Calculated properties

Mo₄WNb in Cmm2 was studied in PBEsol, where its bulk modulus B0 equals 268 GPa. CoFeLa₂O₆ in R3̄ was studied in PBEsol, where its bulk modulus B0 equals 192 GPa. HfNa₂Cs₂Se₃S in P1 was studied in PBEsol, where its bulk modulus B0 equals 10 GPa. Al₅Ag₃ in Pmm2 was studied in PBEsol, where its bulk modulus B0 equals 99 GPa. Within EAM (force field), Ni₆TiZr in Cmmm is found to have a bulk modulus B0 of 140 GPa. Within PBEsol, PtRh₂LaB in P4/mmm is found to have a bulk modulus B0 of 187 GPa. CdMgRb₂As₂ in P4̄m2 was studied in PBEsol, where its bulk modulus B0 equals 26 GPa. Within HSE06, NiRuTa₂ in P4/mmm is found to have a bulk modulus B0 of 247 GPa. Within PBEsol, AlGa₂ScN₄ in P3m1 is found to have a bulk modulus B0 of 176 GPa. Within PBEsol, Mn₃Ti₂La in P4/mmm is found to have a bulk modulus B0 of 89 GPa. Within PBEsol, CdAg₂GeSe₂S₂ in P1 is found to have a bulk modulus B0 of 55 GPa. PbGe₅ in P4̄m2 was studied in PET-OMAD-S (machine-learned potential), where its bulk modulus B0 equals 53 GPa. SnNbBa₂O₆ in P4/mmm was studied in HSE06, where its bulk modulus B0 equals 137 GPa. V₂HfC₃ in P3̄m1 was studied in SevenNet-l3i5 (machine-learned potential), where its bulk modulus B0 equals 289 GPa. Within PBEsol, Al₃FeMn₂ in P4/mmm is found to have a bulk modulus B0 of 166 GPa. Within SevenNet-l3i5 (machine-learned potential), LuScSe2O6F2 in Pm (remark: doubtful: the cell is unstable against strain in DFT) is found to have a bulk modulus B0 of 72 GPa.